Calculated properties

tetragonal VCrNi8 [P4/m], under biaxial strain of +2.4% in the (001) plane, other dimensions fixed; DFT (PBEsol) (remark: without LO-TO splitting); maximum zone-center phonon frequency (no LO-TO splitting) 254 cm-1